Simulation summary

ordered Sc0.25In0.25Al0.5N (#10), neutral vacant N site (Vac(N)) (next to 3 Al, 2 In and 1 Sc), 32-atom cell, from the pure elements; PET-OMat-S (machine-learned potential); energy of formation: 2.20 eV
ordered Sc0.5Ga0.5N (#59), neutral vacant Ga site (Vac(Ga)), 32-atom cell, from the pure elements; DFT (r2SCAN) (remark: doubtful: it includes the strain energy of another functional's geometry); energy of formation: 5.87 eV